formula & system & functional & remark & initial-state ΔBE(Zn 1s) vs. the Zn mean in the defect-free film [eV] & Zn 1s binding energy shift in the initial-state approximation, relative to the same atom without the defect [eV] \\
\hline
amorphous form of InGaZnO4 & Zn atom (bonded to 4 O; 2.90 Å from the defect) at interstitial H (charge -1; as a hydroxyl; nearest metals Zn at 2.4 Å, Ga at 2.5 Å, Ga at 2.7 Å, Zn at 2.9 Å and Zn at 2.9 Å) & DFT (r2SCAN) & not checked against measurements; a learned potential made the glass; it may ionize in a larger cell; metals trap two of the electrons, and in HSE06 such forms are almost never as stable as charge +1; without the cell's charged background, about 0.2 eV higher per unit of positive charge; with the core hole its sign may differ & -0.01 & 0.10 \\